Mg3Zn4O7 (R3m), R3m order with 14% unlike pairs
functional: SevenNet-l3i5 (machine-learned potential)
volume: 12.3 Å³ per atom

ordered Sc0.8Al0.2N (R-3m), -2.4% biaxial strain in the (0001) plane
functional: PET-OMAD-S (machine-learned potential)
energy relative to the unstrained cell: 19.72 meV/atom
mean in-plane stress, positive in tension: -12.87 GPa

Co3Fe (Pm-3m), on the lattice of Pt3Fe
functional: revPBE
density of states within about 0.2 eV of the Fermi level: 1.300 states/eV per atom
mean Fermi velocity: 2.692 10⁵ m/s
spin polarisation near the Fermi level: -75.94 %
largest spin moment on one atom: 2.975 μB

YAl7N8 (P4/mmm)
functional: PET-OMat-S (machine-learned potential)
energy of formation: -1.15 eV per atom